Computed values

crystal, space group, system, theory, result, experiment
wurtzite ZnS, #186, uniaxial strain ε = +1.6% along [0001], HSE06@PBE, calculated band gap 3.37 eV, "unstrained ZnS (2H, P63mc): band gap 3.91 eV (2 K, gap at Gamma)"
B2 ScRu, #221, -, DFT-PBEsol, density of states within about 0.2 eV of the Fermi level 0.902 states/eV per atom; mean Fermi velocity 5.299 10⁵ m/s; shear modulus (Hill average) 57.40 GPa; Young's modulus (Hill average) 153.5 GPa; elastic constant C11 257.0 GPa; elastic constant C12 106.7 GPa, Young's modulus 155 GPa (B2)